Formula  Space group  Case  Theory  Ionization potential [eV]
Sn2Cd2SbP3  C2, monoclinic  (001) surface plane, outermost layer a half-occupied layer of Sb, subsurface Cd, from the bulk band edges  DFT-HSE06  4.76
HgMg3S4  P-43m, cubic  (110) surface plane, outermost layer MgHgS2, subsurface Mg2S2, from the bulk band edges  DFT-HSE06  7.10
InZn2AgTe4  I-42m, tetragonal  (110) surface plane, outermost layer Zn2Te2, subsurface AgInTe2, from the bulk band edges  r2SCAN+rVV10  5.35
CoC2O4·2H2O  C2/c, monoclinic  (20-1) surface plane, outermost layer 2 H, subsurface O, from the bulk band edges  r2SCAN+U+rVV10  5.52
marcasite LiO2  Pnnm  (001) surface, ending in half a plane of LiO2 over LiO2, from the bulk band edges  DFT-HSE06  5.95
SrGe2O5  C2/c, monoclinic  (011) surface plane, outermost layer O, subsurface O, O and SrO, from the bulk band edges  DFT-r2SCAN  6.39
beta-Sn2P2O7  P-1  (010) surface, ending in Sn over O, from the bulk band edges  DFT-r2SCAN  5.78
BeGeSb2  I-42d, tetragonal  (101) surface plane, outermost layer a half-occupied layer of Sb, subsurface Be, from the bulk band edges  DFT-HSE06  4.43
C10H12FeN6O2PdS4  P-1, triclinic  (110) surface plane, outermost layer H, subsurface a half-occupied layer of H, C, H, HO, S and C, from the bulk band edges  DFT-HSE06  5.21
CuSiF6·4H2O  P21/c, monoclinic  (001) surface plane, outermost layer FH2, subsurface FO, from the bulk band edges  DFT-HSE06  8.36
PdCoZnO4  Imma, orthorhombic  (101) surface plane, outermost layer Zn, subsurface 3 O, from the bulk band edges  DFT-r2SCAN  5.73
TiAlLa3S7  P63, hexagonal  (10-10) surface plane, outermost layer S, subsurface S and La, from the bulk band edges  DFT-HSE06  4.70
C12H16CuN4O4  P21/c, monoclinic  (010) surface plane, outermost layer a half-occupied layer of H, subsurface H, H, H, O, CO, C, C2H3, C, N, CuC2H2N2, N, C, C2H3, C, CO, O, H, H, H, 2 H and H, from the bulk band edges  DFT-HSE06  6.07
CdSb2  Pna21  (100) surface, ending in CdSb over 2 Sb, from the bulk band edges  r2SCAN+rVV10  4.62
C12H8FeN10  C2/m  (001) surface, ending in H over N, from the bulk band edges  r2SCAN+rVV10  4.70
Cd2Ba2Sb3  C2/m, monoclinic  (111) surface plane, outermost layer Ba, subsurface Cd, from the bulk band edges  DFT-HSE06  3.13